Computed values

According to DD-PBE0 on HSE06 geometries, a W substitutional in diamond (C) (charge +1, spin 1/2, about D2d symmetry, nucleus: C with 3 C at 1.50 to 1.52 Å and 1 W at 1.86 Å, 1.86 Å from the atom with the most spin, mean of 4 alike) has an isotropic ¹³C hyperfine coupling a of -13.7 MHz, an axial ¹³C hyperfine coupling b (A∥ = a + 2b) of -0.74 MHz and a net spin on the atom (in its Voronoi cell) of 0.021 electrons.

According to DD-PBE0 on HSE06 geometries, a Ga-on-Si substitution paired with a F-on-C substitution in 4H-SiC [P6_3mc] (4H polytype, charge +1, spin 1/2, on the hexagonal site of Si and the quasi-cubic site of C, about C1 symmetry, nucleus: C with 4 Si at 1.88 to 1.89 Å, 4.59 Å from the atom with the most spin) (remark: this charge is never the stable one) has an isotropic ¹³C hyperfine coupling a of 15.9 MHz, an axial ¹³C hyperfine coupling b (A∥ = a + 2b) of 1.31 MHz and a net spin on the atom (in its Voronoi cell) of 0.014 electrons.